DFT results

PBEsol ΔSCF on r2SCAN+rVV10 geometries gives a surface Ga atom (bonded to 3 As, and to O of the adsorbate; 2.6 Å below the adsorbate-free surface's top heavy atom) beside intact adsorbed O2 on bare In0.5Ga0.5As(110) (coverage 0.69 per nm²) (remark: its lab check passed, but had no case like this; the alloy is an ordered stand-in; a bond of the surface opens) a Ga 2p3/2 BE shift from the substrate signal of 0.09 eV.